| Compound | System | Method | Remark | gas-phase electronic contribution to ΔG‡ at 25 °C [kJ mol⁻¹] | Continuum solvation contribution to ΔG‡ at 25 °C [kJ mol⁻¹] | Zero-point energy contribution to the Gibbs free energy of activation at 25 °C [kJ mol⁻¹] | Finite-temperature enthalpy correction to the Gibbs free energy barrier (without ZPVE) at 25 °C [kJ mol⁻¹] | −TΔ‡S (25 °C) [kJ mol⁻¹] |
|---|---|---|---|---|---|---|---|---|
| wet-etch step in which HCl in water breaks the Ga-As bond of the GaAs cluster model GaCl₂(H₂O)-AsH₂ | 3 additional explicit water molecules, 1 M preassociated etchant, incoming ligand binds to the metal first | ωB97M-V/SMD//B3LYP-D4 | this method missed its lab check; the metal has fewer neighbors than in many solids, so may react far more easily than its film; the metal may hold too few waters; ωB97M-V's barriers on metals are below measured ones | 49.1 | 5.5 | -9.3 | -2.3 | 6.2 |
| GeH₂(OH)-GeH₃ + HO₂⁻ reaction (aqueous Ge-Ge oxidation, cluster model of Ge) | extra explicit H2O: 3, etchant: 1 mol/L, mechanism: one-step oxidation | ωB97M-V/SMD//B3LYP-D4 | this method missed its lab check; ωB97M-V's barriers for Ge and SiGe are far above those from measured etch rates | -54.2 | 86.7 | 3.3 | 0.9 | 49.3 |